Simulation summary

Q: What does PW91 give for Pb_Zr (site 1 of 2) in Zr3TiN4 in P4/mmm (+0.75% biaxial strain in the (001) plane, 1/12 doping) (remark: doubtful: it includes the strain energy of another functional's geometry)?
A: The ΔE_sub is 7.3 eV.

Task: estimate the PET-OMAD-S (machine-learned potential) result for Sn_Zn in Zn2Al5 in C2/m (in-plane biaxial strain of +1.5%, (001) orientation (pseudocubic {311}), 1-in-10 substitution).
Answer: ΔE_sub 0.3 eV